formula  symmetry  case  functional  remark  E_surf [J/m2]
beta1-Ni3Si (111) surface  -  10.1 Å thick  DFT (PBEsol)  doubtful: it includes the strain energy of another functional's geometry  2.29
VIr3  Pm-3m  (111) surface, 11.0 Å film  DFT (PBEsol)  -  2.89